DFT results

* Pd$_5$Pt$_6$Al (Cmmm, #65): r2SCAN meta-GGA free-carrier plasma frequency 5.19 eV, root-mean-square Fermi velocity 3.47 ×10⁵ m/s, ρ$_{0λ}$ product 7.58 ×10⁻¹⁶ Ω m², lowest plasma frequency ω$_p$ 4.51 eV, largest principal value of ω$_p$ 5.77 eV, electrical resistivity times electron mean free path (ρ·λ) for transport along the best axis 6.31 ×10⁻¹⁶ Ω m²
* Sr$_2$Ni$_4$GeP$_3$ (P4mm, #99): r2SCAN meta-GGA free-carrier plasma frequency 4.51 eV, root-mean-square Fermi velocity 4.75 ×10⁵ m/s, ρ$_{0λ}$ product 11.8 ×10⁻¹⁶ Ω m², lowest plasma frequency ω$_p$ 3.24 eV, largest principal value of ω$_p$ 5.02 eV, electrical resistivity times electron mean free path (ρ·λ) for transport along the best axis 9.30 ×10⁻¹⁶ Ω m²
* BaNiCrS$_3$ (Cmcm, #63): r2SCAN meta-GGA free-carrier plasma frequency 1.38 eV, root-mean-square Fermi velocity 1.94 ×10⁵ m/s, ρ$_{0λ}$ product 54.9 ×10⁻¹⁶ Ω m², lowest plasma frequency ω$_p$ 0.66 eV, largest principal value of ω$_p$ 1.88 eV, electrical resistivity times electron mean free path (ρ·λ) for transport along the best axis 33.2 ×10⁻¹⁶ Ω m²
* Ca$_2$Co (I4/mmm, #139): r2SCAN meta-GGA free-carrier plasma frequency 1.28 eV, root-mean-square Fermi velocity 1.65 ×10⁵ m/s, ρ$_{0λ}$ product 68.6 ×10⁻¹⁶ Ω m², lowest plasma frequency ω$_p$ 1.02 eV, largest principal value of ω$_p$ 1.40 eV, electrical resistivity times electron mean free path (ρ·λ) for transport along the best axis 53.8 ×10⁻¹⁶ Ω m²